Simulation summary

Compound; Space group; System; Method; Remark; Total magnetic moment per atom [Bohr magnetons per atom]; experiment
Sc2IrCo; No. 225; -; mBEEF; -; 0.13; -
TaCo2; Fd-3m; -; DFT-PBEsol; -; 0.18; -
Co4Ag2AlSn; No. 123; superlattice period 1 + 1; PBEsol+SOC; -; 0.47; -
FeCoPt2Ni2; No. 187; superlattice period 1 + 1; DFT-PBEsol; -; 1.14; -
BaSrRuNbO6; No. 166; superlattice period 2 + 2; DFT-r2SCAN; -; 0.10; -
Ce2Se2BrCl; No. 115; superlattice period 1 + 1; PBEsol+SOC; doubtful: differences from other cells or methods may come from unequal k-meshes, smearings or other settings; 0.30; -
FeCo2Al; Fm-3m; -; SCAN; -; 1.25; saturation moment per atom = 1.32 μB (low temperature compared to Tc, SQUID magnetometry)
CrWMn2O8; C2/m; 2 + 2 superlattice; DFT-r2SCAN; -; 0.83; -
Ru2Co2Cu2AlGa; No. 99; superlattice period 1 + 1; PBEsol+SOC; -; 0.41; -
CrRu3Zn2; P4/mmm; -; DFT-r2SCAN; -; 0.37; -
Rb2TiCl5; No. 123; -; DFT-HSE06; -; 0.12; -
MgNd2CoCd; P4/mmm; -; DFT-HSE06; -; 1.30; -
LaCmCl6; No. 174; -; PBEsol+SOC; -; 0.83; -
rubidium tetrachloromanganate(II); No. 139; -; MGGAC; not the ground state; 0.71; -
Ti4CrWGa4; P4/m; -; BLYP; -; 0.24; -
Zr2CuRh; No. 65; superlattice period 2 + 2; DFT (LDA); -; 0.00; -
Pt4CoNi; No. 123; superlattice period 1 + 1; DFT-HSE06; -; 0.71; -
samarium oxybromide; No. 129; -; r2SCAN+D3(BJ); -; 1.67; -
CoNiCuSn; No. 38; superlattice period 1 + 1; SOGGA; -; 0.03; -
ErPdAsP; No. 129; -; DFT-PBEsol; -; 0.60; -
Fe3CoPd2; No. 10; -; vdW-DF2; -; 1.73; -
HfVSe4; No. 164; superlattice period 1 + 1; DFT (LDA); -; 0.17; -
A-neodymium(III) oxide; -; -; DFT-r2SCAN; doubtful: the cell isn't fully relaxed; 1.20; -
Zr3Ti3CN2; No. 157; superlattice period 1 + 1; HLE17; doubtful; 0.34; -
TiWSi2O8; No. 44; superlattice period 1 + 1; DFT-HSE06; -; 0.00; -
CaFeRuNi3; No. 191; superlattice period 2 + 2; DFT-PBEsol; -; 0.75; -
CsGdSe2; No. 166; -; PBEsol+U; -; 1.75; -
EuLiTeF; No. 129; -; DFT-PBEsol; -; 1.75; -
HoCsS2; No. 166; -; DFT-PBEsol; not the ground state; 1.00; -
Sc2Ru3Co; No. 166; -; LDA+SOC; -; 0.05; -
CeCuOS; No. 129; -; DFT-HSE06; -; 0.25; -
VCrPt2; P4/mmm; 1 + 1 superlattice; PBEsol+SOC; -; 0.15; -